Computed values

compound; space group; system; method; isotropic hyperfine parameter A_iso of ¹⁴N [MHz]; ¹⁴N anisotropic hyperfine constant b (A∥ = a + 2b) [MHz]; ¹⁴N quadrupole coupling constant e²qQ/h [MHz]; Voronoi spin population of the atom [electrons]
wurtzite AlN; P63mc; Cd on Al's site, charge +1, spin 1, about C1 symmetry, nucleus: N with 3 Al at 1.89 to 1.92 Å and 1 Cd at 2.20 Å, with the most spin, mean of 2 alike; PBEsol on HSE06 geometries; 4.37; 8.59; 3.61; 0.389